Calculated properties

HSE06@PBE predicts that AlGaS3(001) [C2/m] (20.3 Å thick) has a calculated band gap of 2.65 eV. DFT-PBE gives the (010) surface of Ga2InP2As [Imm2] (18.0 Å film) an ionization energy of 5.00 eV. DFT-PBEsol gives zinc-blende BeSe [F-43m] a mean electron effective mass of 0.34 m_e. MACE-MPA-0 (machine-learned potential) predicts that a lead-on-indium substitution (next to 1 As and 3 Sb) in In3AsSb2 [P3m1] (1/12 substitution) has a substitution energy of 0.74 eV. PBEsol+D3(BJ) predicts that CdSe(001) [Fm-3m] (8.6 Å thick) (remark: doubtful: it includes the strain energy of another functional's geometry) has a surface energy of 0.66 J/m2. PW91 predicts that Bi2O2Se(100) [I4/mmm] (3.9 Å thick) has an electron affinity of 3.41 eV. DFT-r2SCAN gives ordered In0.5Al0.5N [R3m] a lattice constant a of 3.302 Å and a lattice constant c of 16.43 Å. HSE06@PBE gives Zn3STe2(11-20) [P3m1] (8.3 Å thick) a calculated band gap of 2.71 eV. DFT-PBE predicts that WZrC(11-20) [P3m1] (7.8 Å thick) has a density of states within about 0.2 eV of the Fermi level of 0.692 states/eV per atom. DFT-r2SCAN predicts that MoVN2(10-10) [P-3m1] (9.6 Å thick) has a work function of 4.31 eV. MACE-MPA-0 (machine-learned potential) predicts that an indium-on-aluminum substitution (next to 1 As and 3 P) in ordered AlP0.5As0.5 [R3m] (1/14 substitution) has a substitution energy of 0.70 eV. DFT-PBEsol gives a film, in (100) orientation, of NiCoFe (~12 Å slab cut parallel to the {0001} planes of the hexagonal parent structure) a work function of 5.20 eV. DFT-PBEsol gives the (010) surface of NbWGe2Si2 [Cm] (4.9 Å film) a surface energy of 2.34 J/m2. WC gives B2 AlSc(110) (16.6 Å thick) a work function of 3.75 eV. r2SCAN+rVV10 gives a film, in (001) orientation, of ordered PtGe0.5Si0.5 (around 7 Å in thickness, indices relative to the ordered structure's axes, outermost Ge exchanged for Pb) a density of states within about 0.2 eV of the Fermi level of 0.359 states/eV per atom. DFT-PBE predicts that the (110) surface of WMoGe2Si2 [C2/m] (9.1 Å film) has a density of states within about 0.2 eV of the Fermi level of 0.509 states/eV per atom.